DFT results

We ran RPBE on P on Si sites at the (211) twin boundary in C11b WSi2 (A = 0.85 nm² per solute) (remark: not checked against measurements) and found that its Rice-Wang strengthening energy per solute atom (positive = strengthening, negative = embrittling), solute in its most stable site on either fracture surface is -0.72 eV.
When Mn2 cluster adsorbed on monolayer WSe2 (adsorption only, no surface reaction) is calculated with DFT (PBEsol) (remark: the same calculation in r2SCAN+rVV10 missed its lab check; the heaped form may be barely stable, or a saddle), the energy of the heaped or upright form less the flat-lying form is 0.66 eV.
When the reaction O-H* + GaEt3 → O-GaEt2* + C2H6 (first ligand exchange) on hydroxylated (0001) surface of α-Al2O3 with a bridging OH density of 15.3 nm⁻² (1.37 nm² surface cell) is calculated with rev-vdW-DF2//r2SCAN+rVV10 (remark: r2SCAN+rVV10 missed its lab check on barriers; a higher saddle may lie on the way; a lower path may exist), the E_a from the adsorbed state is 1.26 eV, the ΔE‡ measured from the infinitely separated reactants is 0.22 eV, the reverse activation energy from the adsorbed products is 1.93 eV and the E_a,overall incl. desorption (largest energy increase from any state to a later one) is 1.26 eV.
When an H atom (neighbours In at 1.77 Å (which has 4 O), Ga at 1.95 Å (4 O); nearest O at 2.37 and 2.55 Å) at an O vacancy holding two H (charge 0; as two H on metals; the missing O was bonded to 3 In; nearest metals In at 2.1 Å, In at 2.1 Å, In at 2.1 Å, Ga at 3.2 Å and Zn at 3.7 Å) in amorphous multicomponent oxide with In, Ga and Zn cations in a mole ratio of 1:2:1 is calculated with r2SCAN meta-GGA (remark: such values missed their lab check, which had only other elements; a learned potential made the glass), the C_Q(²H) is 0.049 MHz and the EFG asymmetry parameter η is 0.49.
When the dissociation of adsorbed CH3C(O)CHCCHC into adsorbed CH2C(O)CHCCHC and H on Ru(0001) is calculated with r2SCAN+rVV10//rev-vdW-DF2 (remark: not checked against measurements), the ΔE_rxn (species adsorbed separately) is -0.41 eV.
We ran r2SCAN meta-GGA on the Mg(Zn)-Ga(Zn) complex in monoclinic InGaZnO4 (P2/m) (ordered rows of gallium and zinc, defect charge +1) and found that its QTAIM charge of a single O atom 1.0 Å away from the defect centre is -1.38 e, its QTAIM charge of a single Ga atom 1.7 Å away from the defect centre is 1.93 e, its O Bader charge averaged over 2 atoms located 2.5 Å from the center of the defect is -1.31 e, its O Bader charge averaged over 2 atoms located 2.6 Å from the center of the defect is -1.35 e, its QTAIM charge of a single O atom 2.7 Å away from the defect centre is -1.34 e and its QTAIM charge of a single O atom 2.8 Å away from the defect centre is -1.30 e.
We ran r2SCAN meta-GGA on an O atom (bonded to 4 In; to 3 In without the defect; 3.53 Å from the defect) at interstitial H (charge -1; as a hydroxyl; nearest metals In at 2.8 Å, In at 2.8 Å, In at 2.9 Å, In at 3.0 Å and In at 3.1 Å) in amorphous multicomponent oxide with In, Ga and Zn cations in a mole ratio of 2:1:1 (remark: not checked against measurements; a learned potential made the glass; it may ionize in a larger cell; metals trap two of the electrons, and in HSE06 such forms are almost never as stable as charge +1; includes a lasting rearrangement of the glass; without the cell's charged background, about 0.2 eV higher per unit of positive charge; with the core hole its sign may differ) and found that its initial-state O 1s core-level binding energy shift relative to the O average in the defect-free film is -0.16 eV and its initial-state chemical shift of the O 1s XPS binding energy from the same atom's defect-free value is 0.34 eV.
When the H(i)-Zr(Si) complex in alpha-quartz SiO2 (P3221) (charge 0, spin 1/2, about C1 symmetry, nucleus: Si with 4 O at 1.61 to 1.67 Å, 3.14 Å from the atom with the most spin) is calculated with HSE06 hybrid DFT (remark: this charge is never the stable one), the Voronoi atomic spin population ρ is 0.077 electrons, the s contribution to the site's PAW-sphere spin magnetisation is 0.001 electrons, the site-projected net spin of p character (PAW sphere) is 0.008 electrons and the d contribution to the site's PAW-sphere spin magnetisation is 0.009 electrons.
When the reaction Si-O + HF → Si-F + H-O of one molecule with one Si-O bond in low-k organosilicate glass (SiCOH) with a 2:3 CH3:Si ratio (Si27C18O45H54 supercell) (a single 1.63 Å bond, picked for its low TS energy, between the attacked Si (bound to 3 O, 1 C) and the leaving O (bound to 2 Si, bond angle 134°)) is calculated with r2SCAN+rVV10 (remark: this method missed its lab check on reaction energies; the glass is a bond-switching model), the G(products) − G(reactants) at 25 °C with each gas at 1 bar is 0.10 eV, the G(products) − G(reactants) at 400 °C with each gas at 1 bar is 0.65 eV and the G(products) − G(reactants) at 900 °C with each gas at 1 bar is 1.34 eV.
We ran scalar-relativistic MP2 on the Cr–Lu pair (neutral atoms, isolated) (energies in the center-of-mass system, collision at zero impact parameter, lowest state found) (remark: not checked against measurements) and found that its distance of closest approach r_0 at E = 100 eV is 1.024 Å, its distance of closest approach r_0 at E = 300 eV is 0.826 Å, its distance of closest approach r_0 at E = 1000 eV is 0.619 Å and its distance of closest approach r_0 at E = 3000 eV is 0.4473 Å.
When InEt3 adsorbed on bare wurtzite ZnO(10-10) (molecularly adsorbed at 0.75 per nm²) is calculated with r2SCAN+rVV10 (remark: partly dissociated, with a bond stretched by over 18%; at best metastable, as a reacted form is lower in r2SCAN+rVV10), the shortest bond length between an In atom of the adsorbate and an O atom of the surface is 2.18 Å, the shortest bond length between an C atom of the adsorbate and an Zn atom of the surface is 2.08 Å, the largest-magnitude change in In-C bond length on adsorption (signed) is 0.415 Å and the largest-magnitude change in C-H bond length on adsorption (signed) is 0.011 Å.
When an isolated pair of neutral Ar and Rb atoms (lowest electronic state found, head-on collision, by centre-of-mass energy) is calculated with scalar-relativistic LDA (remark: not checked against measurements), the distance of closest approach r_0 at E = 1 eV is 2.417 Å, the distance of closest approach r_0 at E = 3 eV is 2.131 Å, the distance of closest approach r_0 at E = 10 eV is 1.788 Å, the distance of closest approach r_0 at E = 30 eV is 1.449 Å, the distance of closest approach r_0 at E = 100 eV is 1.083 Å and the distance of closest approach r_0 at E = 300 eV is 0.800 Å.
When (diisopropylamino)silane adsorbed on amorphous Si3N4 with 4.3 NH2 and 4.3 NH per nm² (1.16 nm² cell) is calculated with r2SCAN+rVV10 (remark: one patch of a glass that a learned potential made; the slab has a lower form), the shortest distance from the molecule's Si to the surface's H is 2.71 Å and the net Bader charge on the adsorbed molecule is -0.01 e.
We ran transition-state theory on r2SCAN+rVV10 on tetrakis(dimethylamido)hafnium adsorbed on a full inhibitor layer of trimethoxy(propyl)silane (bound by Si(nPr)(OMe)3 + H* → SiC5H13O2* + CH4O; 2.5 per nm²) on amorphous HfO2 surface with an OH density of 6.7 nm⁻² (cell footprint 1.19 nm², gas pressure set to 10 Pa) (remark: not checked against measurements; one patch of a glass that a learned potential made; with estimated vibrations) and found that its log10 of the equilibrium fractional coverage of the molecular (non-dissociated) precursor state at 250 °C, ignoring its reactions is -9.4.
When Cu on Zr's site in monoclinic ZrO2 (P21/c) (charge +2, spin 3/2, about C1 symmetry, nucleus: Cu with 4 O at 1.80 to 1.84 Å, part of the defect, 1.84 Å from the atom with the most spin) is calculated with HSE06 hybrid DFT (remark: a lower, rearranged state exists; the ground state is unsure), the Voronoi atomic spin population ρ is 0.005 electrons, the s contribution to the site's PAW-sphere spin magnetisation is -0.004 electrons, the site-projected net spin of p character (PAW sphere) is -0.004 electrons and the d contribution to the site's PAW-sphere spin magnetisation is 0.015 electrons.
We ran r2SCAN meta-GGA on F(i) in tetragonal GeSi3 (P-4m2) (atomically ordered alloy) and found that its r_min(F–Si), charge state q = +1 is 1.77 Å.